{"formula": "α-cristobalite SiO2(101) with 4.9 single silanols per nm²", "case": "etch step (*CH2)SiF2(CH3) + HF(g) + NH3(g) → *CH3 + NH3(g) + SiF3(CH3)(g) (HF breaking the last Si-C back bond, with NH3 as the proton's relay), 1.63 nm² cell", "xc": "r²SCAN+rVV10", "remark": "this method missed its lab check on barriers; a higher saddle may lie on the way; the saddle covers only a later part of the step", "transition-state energy (relative to the separated reactants) [eV]": -0.13}